Relaxed structures from a DFT study of O on P's site at the P core of the 90° Shockley partial in InP (F-43m)

They can include metastable forms and reference structures, such as a clean host or a free molecule. Learned potentials proposed many of the starting structures, and made any amorphous part.

The defect in the dipole's cell (In288OP287, charge -1), relaxed in r2SCAN:
576
Lattice="20.4103 -20.5032 0.021 22.9027 20.5032 -0.0398 0 0 16.707" pbc="T T T"
P 16.272 -14.101 0.013
In 18.693 -13.243 0.01
P 11.417 -10.66 0.029
P 21.145 -7.262 0
In 8.948 -6.362 0.02
In 30.745 -6.383 0.007
P 37.595 -3.936 -0.003
P 8.847 -3.807 0.018
P 23.718 -3.836 -0.005
In 3.944 -2.977 0.011
In 26.133 -2.965 -0.007
In 33.549 -3.048 -0.011
In 1.092 0.425 0.005
In 8.182 0.41 0.035
P 36.859 2.906 -0.006
P 22.076 2.991 -0.013
In 17.377 3.905 -0.009
In 24.493 3.866 -0.011
P 17.44 6.448 -0.004
P 24.6 6.422 -0.005
P 31.879 6.379 0.049
In 19.831 7.289 -0.01
In 27.022 7.267 0.006
In 34.306 7.258 0.004
P 19.834 9.838 -0.005
P 27.051 9.829 -0.001
In 15.012 10.718 -0.016
In 22.229 10.696 -0.009
In 29.469 10.691 0.014
P 14.944 13.283 -0.01
P 22.171 13.252 -0.014
P 29.436 13.254 -0.009
In 17.367 14.039 -0.005
In 24.573 14.107 -0.017
P 24.434 16.663 -0.035
P 3.52 -0.438 0.069
In 31.86 3.8 0.128
In 14.549 0.595 0.194
P 33.969 -0.57 1.008
In 12.057 0.599 1.459
P 36.044 -0.618 1.79
P 12.755 -3.714 1.929
In 12.674 -6.292 2.032
In 29.757 -3.051 2.022
P 30.097 -0.491 2.019
In 25.408 0.445 1.988
In 40.827 0.44 2.04
P 11.425 3.043 2.008
In 6.752 3.899 2.03
In 13.787 3.949 2.039
In 9.066 7.287 2.022
P 20.791 16.647 2.041
In 23.185 17.507 2.046
P 22.825 20.057 2.049
P 17.612 -17.51 2.093
In 20.023 -16.65 2.097
P 19.911 -14.094 2.094
P 27.083 -14.057 2.063
In 15.028 -13.264 2.103
In 22.318 -13.239 2.09
P 15.038 -10.682 2.097
P 22.293 -10.68 2.085
P 29.452 -10.675 2.068
In 31.861 -9.882 2.075
In 10.215 -9.756 2.123
In 17.466 -9.821 2.095
In 24.695 -9.814 2.081
P 17.523 -7.254 2.099
P 24.744 -7.258 2.077
P 31.856 -7.35 2.078
P 10.23 -7.169 2.107
In 19.952 -6.402 2.089
In 27.148 -6.407 2.066
P 27.319 -3.852 2.051
P 5.21 -3.812 2.11
P 20.113 -3.841 2.094
In 36.49 -3.161 2.149
In 22.541 -2.967 2.076
In 7.636 -2.912 2.144
In 15.286 -2.925 2.058
P 15.912 -0.438 2.115
P 22.962 -0.425 2.056
In 4.774 0.432 2.132
In 18.287 0.427 2.105
P 4.388 2.979 2.072
P 18.51 2.984 2.076
P 25.714 2.994 2.065
In 35.538 3.715 2.086
In 28.172 3.821 2.08
In 20.903 3.856 2.08
P 35.509 6.32 2.076
P 21.005 6.413 2.08
P 28.245 6.392 2.089
P 13.838 6.483 2.069
In 16.234 7.298 2.067
In 23.406 7.282 2.086
In 30.675 7.251 2.144
P 16.221 9.849 2.064
P 23.433 9.841 2.082
P 30.703 9.833 2.105
In 18.624 10.668 2.084
In 25.843 10.701 2.086
P 18.566 13.215 2.088
P 25.804 13.263 2.076
In 20.948 14.093 2.072
In 28.22 14.131 2.082
In 34.218 -6.452 2.183
P 34.11 -3.93 2.349
P 7.229 -0.373 2.252
P 33.021 2.933 2.274
In 32.384 0.452 2.704
P 12.32 -0.415 3.852
In 28.849 0.419 4.038
In 37.096 0.436 3.998
In 26.143 -2.991 4.129
In 11.643 -2.88 4.089
P 26.462 -0.44 4.129
P 39.57 -0.437 4.075
P 14.923 2.976 4.112
P 7.872 3.106 4.14
In 17.309 3.843 4.149
In 39.283 3.84 4.138
In 10.264 3.94 4.107
P 10.255 6.482 4.112
P 24.414 16.652 4.142
In 19.63 17.524 4.143
P 21.219 -17.518 4.184
In 23.62 -16.661 4.185
P 16.277 -14.1 4.185
P 23.504 -14.105 4.178
In 18.697 -13.244 4.181
In 25.9 -13.249 4.169
P 11.422 -10.673 4.201
P 18.681 -10.683 4.178
P 25.857 -10.697 4.169
In 28.254 -9.866 4.16
In 13.836 -9.763 4.176
In 21.096 -9.827 4.173
P 21.152 -7.268 4.17
P 28.257 -7.326 4.163
P 13.864 -7.177 4.154
In 30.67 -6.581 4.169
In 16.317 -6.362 4.182
In 23.561 -6.399 4.161
In 9.026 -6.231 4.199
P 30.65 -4.06 4.165
P 37.702 -3.905 4.242
P 16.442 -3.798 4.189
P 23.724 -3.843 4.153
P 9.059 -3.625 4.204
In 3.918 -2.989 4.186
In 18.913 -2.964 4.176
P 3.528 -0.445 4.176
P 19.375 -0.432 4.231
In 1.121 0.432 4.153
In 14.718 0.403 4.19
In 21.808 0.438 4.175
P 29.364 2.947 4.193
P 22.092 2.99 4.164
P 36.845 2.98 4.164
In 24.511 3.856 4.158
P 17.4 6.404 4.153
P 24.618 6.42 4.167
In 34.313 7.241 4.172
In 12.651 7.294 4.159
In 19.799 7.253 4.166
In 27.038 7.281 4.174
P 12.64 9.831 4.159
P 19.82 9.807 4.167
P 27.077 9.852 4.171
In 15.045 10.634 4.179
In 22.214 10.682 4.167
In 29.498 10.74 4.185
P 15.015 13.17 4.211
P 22.161 13.239 4.159
P 29.503 13.322 4.166
In 17.387 14.047 4.19
In 24.563 14.097 4.16
P 31.876 6.377 4.262
In 8.352 0.587 4.382
In 31.848 3.8 4.358
In 32.94 -3.109 4.46
P 32.249 -0.63 5.155
In 10.84 0.588 5.649
P 30.17 -0.627 5.972
P 36.126 -0.494 6.148
In 29.586 -3.124 6.235
In 22.561 -2.978 6.248
In 40.818 0.432 6.158
P 11.429 3.037 6.171
P 18.485 2.981 6.241
In 20.891 3.843 6.247
In 13.82 3.857 6.216
P 13.834 6.412 6.227
In 9.064 7.277 6.214
P 25.791 13.247 6.249
In 20.964 14.096 6.25
In 28.206 14.111 6.247
P 20.825 16.654 6.24
In 23.211 17.52 6.24
P 22.848 20.073 6.202
P 17.593 -17.516 6.272
In 20.011 -16.662 6.273
P 19.9 -14.103 6.273
P 27.079 -14.066 6.271
In 22.309 -13.251 6.268
In 15.071 -13.221 6.275
P 15.055 -10.652 6.26
P 22.278 -10.691 6.266
P 29.45 -10.68 6.251
In 31.854 -9.875 6.274
In 10.217 -9.762 6.289
In 17.483 -9.811 6.265
In 24.678 -9.828 6.254
P 17.537 -7.251 6.255
P 24.712 -7.275 6.257
P 31.847 -7.337 6.282
P 10.23 -7.174 6.283
In 34.239 -6.523 6.324
In 19.963 -6.401 6.257
In 27.116 -6.45 6.253
In 12.672 -6.295 6.266
P 27.194 -3.897 6.257
P 5.18 -3.84 6.272
P 20.129 -3.845 6.25
P 12.744 -3.711 6.27
In 36.504 -3.044 6.309
In 7.597 -2.92 6.269
In 15.255 -2.91 6.299
P 6.982 -0.431 6.316
P 22.971 -0.437 6.262
In 4.611 0.423 6.301
In 18.129 0.434 6.301
In 25.381 0.454 6.251
P 4.375 2.982 6.26
P 25.696 3.002 6.258
In 35.639 3.846 6.296
In 6.75 3.886 6.256
In 28.137 3.85 6.255
P 20.997 6.404 6.254
P 28.235 6.414 6.272
P 35.556 6.409 6.266
In 16.228 7.247 6.25
In 23.401 7.271 6.252
In 30.663 7.275 6.329
P 16.238 9.794 6.262
P 23.426 9.832 6.255
P 30.698 9.849 6.283
In 18.63 10.649 6.26
In 25.838 10.686 6.257
P 18.589 13.197 6.265
P 15.666 -0.373 6.413
P 33.219 2.945 6.45
P 34.189 -3.983 6.463
In 33.846 0.464 6.841
P 10.57 -0.435 8.027
In 29.154 0.427 8.218
In 37.356 0.394 8.19
In 25.891 -13.203 8.344
P 25.872 -10.653 8.345
In 28.278 -9.82 8.337
P 28.306 -7.267 8.343
P 13.897 -7.226 8.33
In 16.34 -6.393 8.349
In 23.552 -6.398 8.347
P 16.496 -3.839 8.343
In 18.946 -2.983 8.345
In 26.125 -2.962 8.349
In 11.267 -2.902 8.26
P 39.744 -0.458 8.287
P 19.374 -0.448 8.341
P 26.662 -0.433 8.273
In 21.781 0.439 8.33
P 7.928 2.981 8.321
P 22.074 2.99 8.341
P 29.396 2.972 8.327
P 15.001 3.105 8.329
In 39.283 3.848 8.337
In 10.29 3.891 8.271
In 17.378 3.896 8.338
In 24.492 3.864 8.342
P 10.252 6.437 8.294
P 17.443 6.437 8.336
P 24.597 6.421 8.348
In 12.655 7.244 8.315
In 19.83 7.288 8.345
P 12.648 9.783 8.322
In 22.229 10.699 8.345
P 22.173 13.256 8.345
P 29.433 13.255 8.345
In 17.391 14.029 8.349
In 24.575 14.109 8.34
P 24.423 16.665 8.343
In 19.626 17.485 8.343
P 21.209 -17.522 8.365
In 23.607 -16.66 8.364
P 16.276 -14.093 8.369
P 23.506 -14.1 8.357
In 18.697 -13.239 8.364
P 11.416 -10.665 8.383
P 18.675 -10.676 8.359
In 13.843 -9.798 8.356
In 21.091 -9.823 8.354
P 21.142 -7.261 8.353
In 8.946 -6.363 8.374
In 30.709 -6.432 8.359
P 30.785 -3.866 8.357
P 37.681 -3.929 8.392
P 8.845 -3.808 8.371
P 23.713 -3.837 8.35
In 3.937 -2.979 8.374
P 3.521 -0.439 8.425
In 1.095 0.424 8.367
In 8.179 0.406 8.388
P 36.871 2.931 8.367
P 31.884 6.352 8.409
In 27.019 7.266 8.361
In 34.305 7.252 8.359
P 19.835 9.838 8.356
P 27.049 9.829 8.353
In 15.043 10.617 8.354
In 29.466 10.693 8.37
P 15.011 13.16 8.387
In 14.548 0.592 8.546
In 31.876 3.763 8.497
In 33.19 -3.084 8.61
P 33.944 -0.625 9.269
In 12.056 0.593 9.812
P 36.014 -0.66 10.11
P 12.756 -3.716 10.281
P 19.907 -14.096 10.45
P 27.078 -14.063 10.416
In 22.314 -13.243 10.445
P 22.285 -10.685 10.44
P 29.446 -10.686 10.42
In 31.859 -9.908 10.424
In 24.686 -9.822 10.437
P 31.846 -7.374 10.423
P 24.723 -7.266 10.433
In 19.95 -6.403 10.444
In 27.124 -6.422 10.426
In 12.674 -6.294 10.385
P 27.258 -3.864 10.434
P 20.112 -3.841 10.449
In 22.54 -2.967 10.435
In 15.287 -2.926 10.41
P 30.092 -0.509 10.383
P 22.962 -0.426 10.414
In 25.408 0.443 10.355
In 40.822 0.436 10.412
P 4.385 2.976 10.426
P 11.423 3.036 10.362
P 18.507 2.984 10.431
P 25.711 2.993 10.42
In 28.167 3.819 10.44
In 6.75 3.894 10.384
In 13.785 3.939 10.394
In 20.9 3.855 10.434
P 35.504 6.313 10.433
P 21.002 6.412 10.436
P 28.243 6.39 10.443
P 13.839 6.472 10.425
In 16.249 7.248 10.427
In 9.062 7.277 10.375
In 23.402 7.282 10.439
P 16.252 9.786 10.431
P 23.431 9.841 10.437
In 18.628 10.677 10.447
In 25.841 10.701 10.44
P 25.803 13.262 10.433
In 20.954 14.096 10.435
In 28.218 14.132 10.438
In 23.167 17.506 10.433
P 22.822 20.057 10.409
P 17.613 -17.513 10.456
In 20.023 -16.653 10.456
In 15.025 -13.269 10.459
P 15.036 -10.687 10.451
In 10.213 -9.759 10.475
In 17.464 -9.824 10.45
P 17.522 -7.256 10.453
P 10.23 -7.171 10.46
In 34.237 -6.565 10.52
P 5.21 -3.812 10.468
In 36.527 -3.181 10.534
In 29.664 -3.047 10.466
In 7.636 -2.913 10.498
P 15.911 -0.439 10.468
In 4.774 0.43 10.489
In 18.286 0.427 10.458
In 35.535 3.708 10.458
In 30.676 7.243 10.494
P 30.703 9.826 10.456
P 18.571 13.229 10.459
P 20.768 16.649 10.471
P 7.23 -0.375 10.607
P 33.035 2.844 10.636
P 34.169 -4.036 10.696
In 32.407 0.345 11.088
P 12.32 -0.416 12.207
In 11.645 -2.881 12.441
P 39.525 -0.446 12.419
In 28.875 0.404 12.418
In 37.036 0.395 12.377
P 21.221 -17.521 12.541
In 23.621 -16.663 12.54
P 16.269 -14.11 12.541
P 23.502 -14.108 12.533
In 18.69 -13.251 12.536
In 25.897 -13.255 12.523
P 18.677 -10.688 12.533
P 25.851 -10.704 12.523
In 28.249 -9.88 12.513
In 13.834 -9.766 12.53
In 21.092 -9.831 12.529
P 21.147 -7.271 12.526
P 28.235 -7.342 12.515
P 13.863 -7.18 12.507
In 30.647 -6.618 12.512
In 16.315 -6.363 12.537
In 23.555 -6.401 12.523
P 30.661 -4.099 12.543
P 16.439 -3.799 12.542
P 23.71 -3.845 12.521
In 3.919 -2.989 12.545
In 18.91 -2.964 12.531
In 26.122 -2.987 12.521
P 3.527 -0.445 12.533
P 26.476 -0.44 12.492
In 1.12 0.429 12.511
In 14.718 0.402 12.545
In 21.804 0.437 12.531
P 14.923 2.974 12.469
P 22.089 2.989 12.517
P 36.835 2.953 12.526
P 7.871 3.104 12.495
In 17.311 3.834 12.512
In 39.27 3.828 12.496
In 10.263 3.937 12.461
In 24.507 3.858 12.512
P 17.404 6.393 12.527
P 24.615 6.421 12.52
P 10.252 6.477 12.466
In 34.308 7.237 12.526
In 12.649 7.284 12.513
In 19.799 7.253 12.522
In 27.035 7.282 12.526
P 12.64 9.82 12.511
P 19.821 9.808 12.527
P 27.077 9.852 12.523
In 15.06 10.575 12.527
In 22.215 10.681 12.525
In 29.498 10.739 12.534
P 15.058 13.095 12.527
P 22.161 13.237 12.521
P 29.504 13.32 12.518
In 17.374 14.11 12.542
In 24.561 14.094 12.519
P 24.417 16.649 12.508
P 11.419 -10.677 12.554
In 9.027 -6.232 12.552
P 9.062 -3.626 12.556
In 39.894 -3.005 12.57
P 19.371 -0.432 12.586
P 29.359 2.938 12.55
P 31.877 6.353 12.604
In 8.354 0.586 12.736
In 31.847 3.771 12.696
P 37.519 -3.863 12.76
In 33.007 -3.307 12.857
P 32.336 -0.758 13.573
In 10.842 0.589 14.003
O 34.296 -4.403 14.091
P 30.221 -0.679 14.317
In 34.238 -6.462 14.533
P 36.043 -0.566 14.495
In 40.795 0.42 14.499
P 11.43 3.038 14.526
P 17.591 -17.525 14.623
In 20.007 -16.666 14.626
P 19.898 -14.106 14.627
P 27.086 -14.06 14.625
In 22.307 -13.252 14.623
In 15.066 -13.226 14.629
P 15.052 -10.656 14.614
P 22.279 -10.692 14.62
P 29.465 -10.667 14.602
In 10.216 -9.762 14.641
In 17.48 -9.814 14.619
In 24.679 -9.829 14.61
In 31.87 -9.85 14.622
P 17.535 -7.253 14.61
P 24.716 -7.276 14.614
P 31.858 -7.306 14.621
P 10.23 -7.174 14.636
In 27.121 -6.451 14.617
In 19.961 -6.402 14.614
In 12.672 -6.296 14.619
P 27.221 -3.901 14.618
P 5.19 -3.841 14.622
P 20.121 -3.846 14.607
P 12.743 -3.711 14.624
In 29.632 -3.172 14.646
In 22.549 -2.976 14.611
In 7.603 -2.919 14.622
P 22.971 -0.436 14.616
In 25.382 0.457 14.606
P 4.38 2.986 14.614
P 18.485 2.98 14.605
P 25.693 3.004 14.61
In 20.891 3.843 14.601
In 35.62 3.838 14.646
In 6.755 3.892 14.611
In 13.82 3.859 14.572
In 28.134 3.852 14.609
P 13.833 6.415 14.584
P 20.998 6.403 14.608
P 28.234 6.415 14.622
P 35.55 6.403 14.618
In 9.071 7.288 14.568
In 16.225 7.255 14.62
In 23.402 7.27 14.606
P 16.231 9.803 14.64
P 23.429 9.829 14.61
P 30.699 9.848 14.629
In 18.622 10.661 14.61
In 25.84 10.684 14.611
P 18.568 13.206 14.613
P 25.795 13.244 14.603
In 20.946 14.091 14.606
In 28.208 14.109 14.6
P 20.799 16.647 14.584
In 23.185 17.52 14.587
P 22.832 20.072 14.552
In 15.253 -2.91 14.653
P 6.985 -0.43 14.671
In 4.615 0.426 14.655
In 18.127 0.434 14.659
In 30.663 7.273 14.667
P 15.665 -0.373 14.768
P 33.194 2.947 14.8
In 35.922 -3.171 14.867
In 33.851 0.492 15.273
P 10.572 -0.432 16.382
In 37.33 0.352 16.506
In 11.268 -2.9 16.615
P 39.729 -0.462 16.633
P 26.671 -0.433 16.617
In 29.176 0.416 16.551
In 10.293 3.9 16.624
P 10.256 6.448 16.648
In 19.55 17.478 16.65
P 21.212 -17.52 16.715
In 23.609 -16.656 16.717
P 23.512 -14.095 16.71
In 25.897 -13.195 16.697
P 18.675 -10.679 16.713
P 25.886 -10.644 16.697
In 13.844 -9.795 16.71
In 21.091 -9.823 16.708
In 28.294 -9.804 16.689
P 13.897 -7.225 16.684
P 28.343 -7.249 16.695
In 16.339 -6.392 16.703
In 23.557 -6.397 16.704
P 16.493 -3.839 16.698
P 31.005 -3.84 16.67
In 18.941 -2.984 16.701
P 19.373 -0.45 16.695
In 21.779 0.442 16.682
P 7.932 2.986 16.676
P 29.395 2.97 16.672
P 15.002 3.108 16.683
In 39.267 3.836 16.682
In 12.657 7.264 16.668
P 12.645 9.806 16.677
